DFT results

When the Ru (0001)/1L phosphorene junction is calculated with r2SCAN+rVV10 (remark: the sheet didn't stay whole), the unrelaxed W_sep is 3.657 J m⁻², the vertical separation dz at the interface is 1.982 Å, the work function Φ of the contact is 5.145 eV and the vacuum-level shift ΔE_vac upon sheet adsorption is -0.664 eV.
We ran r2SCAN+rVV10 on the Cd (0001)/1L PdSe2 junction and found that its unrelaxed W_sep is 0.509 J m⁻², its vertical separation dz at the interface is 2.929 Å, its work function Φ of the contact is 3.891 eV and its vacuum-level shift ΔE_vac upon sheet adsorption is 0.493 eV.